Computed values

r2SCAN gives Ag3Zn2In (Pmmn) an In 5p orbital occupancy per atom of 3.1 and a mean energy of the filled indium 5p states measured from the Fermi level of -3.46 eV.

r2SCAN gives LaSbS3 (Pnma) a S 3p orbital occupancy per atom of 4.7 and a DOS-weighted average of E − E_VBM over occupied S 3p states of -2.48 eV.

r2SCAN predicts that Rh3CuAl4 (Pmmm) has a Rh 4d orbital occupancy per atom of 8.5, a mean energy of the filled rhodium 4d states measured from the Fermi level of -3.30 eV, a Cu 3d orbital occupancy per atom of 9.7, a mean energy of the filled copper 3d states measured from the Fermi level of -3.93 eV, an Al 3p orbital occupancy per atom of 2.2 and a mean energy of the filled aluminum 3p states measured from the Fermi level of -4.53 eV.

r2SCAN+U predicts that CePuI4 (Imma) has an I 5p orbital occupancy per atom of 5.2 and a mean energy of the filled iodine 5p states measured from the Fermi level of -4.53 eV.

r2SCAN+U gives natisite-type Li2VSiO5 a V 3d orbital occupancy per atom of 3.0, a DOS-weighted average of E − E_VBM over occupied V 3d states of -3.59 eV, a Si 3p orbital occupancy per atom of 0.9, a DOS-weighted average of E − E_VBM over occupied Si 3p states of -5.53 eV, an O 2p orbital occupancy per atom of 5.1 and a DOS-weighted average of E − E_VBM over occupied O 2p states of -3.97 eV.

r2SCAN predicts that Sr2PdHfO6 (P2_1/c) has a Pd 4d orbital occupancy per atom of 7.8, a DOS-weighted average of E − E_VBM over occupied Pd 4d states of -3.75 eV, a Hf 5d orbital occupancy per atom of 1.9, a DOS-weighted average of E − E_VBM over occupied Hf 5d states of -3.26 eV, an O 2p orbital occupancy per atom of 5.1 and a DOS-weighted average of E − E_VBM over occupied O 2p states of -2.32 eV.

r2SCAN+U predicts that Ba4CrSn3O12 (Im-3m) has a Sn 5p orbital occupancy per atom of 0.9, a DOS-weighted average of E − E_VBM over occupied Sn 5p states of -4.56 eV, an O 2p orbital occupancy per atom of 5.2 and a DOS-weighted average of E − E_VBM over occupied O 2p states of -2.29 eV.

r2SCAN predicts that HfMo2 (I4/mmm) has a Hf 5d orbital occupancy per atom of 3.0, a mean energy of the filled hafnium 5d states measured from the Fermi level of -1.94 eV, a Mo 4d orbital occupancy per atom of 5.3 and a mean energy of the filled molybdenum 4d states measured from the Fermi level of -2.06 eV.

r2SCAN predicts that Ca2Rh5SnSi2 (P4/mbm) has a Si 3p orbital occupancy per atom of 2.8 and a mean energy of the filled silicon 3p states measured from the Fermi level of -4.26 eV.

r2SCAN predicts that LaTaIr2Al (I-4m2) has a La 5d orbital occupancy per atom of 2.2, a mean energy of the filled lanthanum 5d states measured from the Fermi level of -2.66 eV, a La 4f orbital occupancy per atom of 0.2, a mean energy of the filled lanthanum 4f states measured from the Fermi level of -2.21 eV, a Ta 5d orbital occupancy per atom of 3.9 and a mean energy of the filled tantalum 5d states measured from the Fermi level of -2.96 eV.

r2SCAN predicts that GaAl3N4 (P-43m) has a N 2p orbital occupancy per atom of 4.5 and a DOS-weighted average of E − E_VBM over occupied N 2p states of -2.24 eV.

r2SCAN gives Pd2PtAgB (P4/mmm) a B 2p orbital occupancy per atom of 2.4 and a mean energy of the filled boron 2p states measured from the Fermi level of -5.07 eV.

r2SCAN+rVV10 predicts that CsHgSiTe3 (C2/m) has a Cs 5p orbital occupancy per atom of 6.0, a DOS-weighted average of E − E_VBM over occupied Cs 5p states of -8.42 eV, a Hg 5d orbital occupancy per atom of 9.9, a DOS-weighted average of E − E_VBM over occupied Hg 5d states of -6.96 eV, a Si 3p orbital occupancy per atom of 2.6 and a Te 5s orbital occupancy per atom of 1.8.

r2SCAN+rVV10 predicts that Tl2GeOS2 (P-1) has a Tl 6s orbital occupancy per atom of 1.8, a DOS-weighted average of E − E_VBM over occupied Tl 6s states of -3.97 eV, a Tl 6p orbital occupancy per atom of 0.7, a DOS-weighted average of E − E_VBM over occupied Tl 6p states of -2.55 eV, a Ge 4s orbital occupancy per atom of 0.9 and a DOS-weighted average of E − E_VBM over occupied Ge 4s states of -9.13 eV.

r2SCAN predicts that ZrTiGa (P6_3/mmc) has a Ga 4p orbital occupancy per atom of 2.6 and a mean energy of the filled gallium 4p states measured from the Fermi level of -2.19 eV.

r2SCAN gives MgGa2 (Pbam) a Ga 4s orbital occupancy per atom of 1.2, a mean energy of the filled gallium 4s states measured from the Fermi level of -6.63 eV, a Ga 4p orbital occupancy per atom of 2.5 and a mean energy of the filled gallium 4p states measured from the Fermi level of -3.57 eV.